Calculated properties

compound & space group & functional & theoretical electronic band gap [eV] \\
\hline
tetragonal Al4 Fe3 Ru3 Si6 & P$\bar{4}$n2 & HSE06 & 1.2 \\